DFT results

Crystal; Symmetry; Case; Functional; Remark; Result
wurtzite AlN; -; Sr on the Al site (Sr(Al)), charge +2, spin 3/2, about Cs symmetry, nucleus: Sr with 5 N at 2.26 to 2.93 Å, part of the defect, 2.3 Å from the atom with the most spin; DFT-HSE06; the ground state is unsure; "spin density integrated over the atom's Voronoi cell 0.150 electrons; s-projected spin magnetization within the atom's PAW sphere 0.052 electrons; site-projected net spin of p character (PAW sphere) 0.056 electrons; atomic d spin population ρ_d (PAW sphere) 0.135 electrons; f component of the site's PAW-sphere spin magnetisation 0.015 electrons"
α-cristobalite SiO₂(101) surface with a single-silanol density of 4.9 nm⁻²; -; reaction O-H* + Co(EtCp)2 → O-Co(EtCp)* + EtCpH (first ligand exchange), lateral cell area of 1.63 nm²; transition-state theory on HSE06-D3(BJ)//r2SCAN+rVV10; "r2SCAN+rVV10 missed its lab check on barriers; a spin crossing wasn't calculated; its electronic state is in doubt"; "common logarithm of the rate constant in s⁻¹ for the adsorbed reactant to cross the barrier at 100 °C -3.0; common logarithm of the rate constant in s⁻¹ for the adsorbed reactant to cross the barrier at 200 °C 0.3; common logarithm of the rate constant in s⁻¹ for the adsorbed reactant to cross the barrier at 300 °C 2.5; common logarithm of the rate constant in s⁻¹ for the adsorbed reactant to cross the barrier at 400 °C 4.0"
clean amorphous Al₂O₃; -; "F atom (in CF; bonded to C) of reacted CF2 (split into CF (on Al and O) and F (on Al)), areal coverage of 0.90 per square nanometer"; PBEsol ΔSCF on r2SCAN+rVV10 geometries; "not checked against measurements; one small patch, and a learned potential made the glass; other products may be lower"; ΔBE(F 1s) vs. F bonded to C in CF₂(g) -2.25 eV
CoAl; Pm-3m; under uniaxial tension along [100], all other stress components relaxed; DFT-r2SCAN; "not checked against measurements; run without spin, though a magnetic state lies lower at the highest stress; in r2SCAN an instability sets in before the peak"; critical engineering strain ε_c at peak tensile stress 62.5 %